DFT results

formula, space group, case, theory, remark, result
reaction NiCp2* → Ni(cyclo[CCHCHCHCH])(Cp)* + H* on Al-terminated Ni2Al3(10-11), -, -, rev-vdW-DF2, -, C-H distance in the transition state (breaking bond) 1.75 Å; magnitude of the transition state's imaginary frequency (rigid slab) 960 cm-1; net Bader charge on the adsorbate in the transition state -1.57 e; zero-point correction to the forward barrier -0.18 eV
Ru, P63/mmc, "Al-N pair (Al on Ru's site and interstitial N), 96-site supercell", r2SCAN meta-GGA, -, Al-N distance (in the most stable configuration found) 1.99 Å
amorphous In-Ga oxide (In:Ga = 1:2), -, "O atom (bonded to 1 In and 2 Ga; 2.38 Å from the defect) at an O vacancy (charge 0; the missing O was bonded to 3 Ga; nearest metals Ga at 1.5 Å, In at 2.2 Å, Ga at 2.8 Å, Ga at 2.9 Å and Ga at 3.4 Å)", r2SCAN meta-GGA, not checked against measurements; a learned potential made the glass; with the core hole its sign may differ, initial-state O 1s binding-energy shift (relative to its element's mean in the defect-free film) 0.22 eV; initial-state O 1s binding-energy shift (relative to the same atom without the defect) -0.06 eV
H-capped Si0.5Ge0.5(100)-(2×1) surface (one H per dimer atom) in which 4.9 H per nm² have been exchanged for Cl, -, "recoil ejection of GeCl from the surface, kick along the outward normal to the group GeCl as a whole, which has 2 Ge-Si and 1 Ge-Ge bonds to the surface and whose Ge lies 2.10 Å below the highest atom, 1.22 nm² cell at 0 K, one trajectory after a recoil of 7.221 eV", r²SCAN molecular dynamics, -, magnetic moment within the GeCl's atomic spheres (at 16.19 fs) 0.00 μB; magnetic moment within the GeCl's atomic spheres (at 31.59 fs) 0.00 μB; magnetic moment within the GeCl's atomic spheres (at 51.39 fs) 0.00 μB; magnetic moment within the GeCl's atomic spheres (at 75.59 fs) 0.09 μB; magnetic moment within the GeCl's atomic spheres (at 104.19 fs) 0.00 μB; magnetic moment within the GeCl's atomic spheres (at 139.39 fs) 0.00 μB